[r²SCAN] Zr5Ge3O16(110) slab (C2): surface energy = 1.41 J/m2
[r2SCAN+rVV10] ordered TlBr0.25Cl0.75(111) slab (Im-3m): surface energy = 0.31 J/m2
[r²SCAN] ThMnAs2(10-10) slab (P-3m1): surface energy = 0.76 J/m2
[r2SCAN+U+rVV10] Cu9O10 (P-1), (001) surface: surface energy = 0.40 J/m2
[r²SCAN] LaMg8(101) slab (I4/mmm): surface energy = 0.87 J/m2
[r2SCAN+rVV10] Cs3BiO(0001) slab (P3_1): surface energy = 0.23 J/m2
[r²SCAN] Hf3O3N2 (Cmcm), (100) surface: surface energy = 1.34 J/m2
[r2SCAN+rVV10] Ge3AsTe4(110) slab (Imm2): surface energy = 0.28 J/m2
[r²SCAN] LaPt12(321) slab (I4/mmm): surface energy = 1.56 J/m2
[r2SCAN+rVV10] Sr6WO6F6(10-11) slab (R-3): surface energy = 0.86 J/m2
[r2SCAN+rVV10] KBa4Sr3Bi3Te3 (P21/m), (100) surface (remark: perhaps lowered by a distortion): surface energy = 0.51 J/m2
[r2SCAN+rVV10] RbNbTe2(0001) slab (P6_3/mmc) (remark: may be polar): surface energy = 0.88 J/m2
[r2SCAN+rVV10] germanium ditelluride (GeTe2) (P6_3mc), (10-10) surface plane (remark: perhaps lowered by a distortion): surface energy = 0.37 J/m2
[r²SCAN] ordered Ta0.5Nb0.5CuAl(211) slab (Amm2): surface energy = 2.41 J/m2
[r²SCAN] palladium(II) selenide (PdSe) (P4_2/m), (110) surface plane: surface energy = 0.73 J/m2
[r²SCAN] Y5Ni10Al2 (Imm2), (141) surface, no spin: surface energy = 1.60 J/m2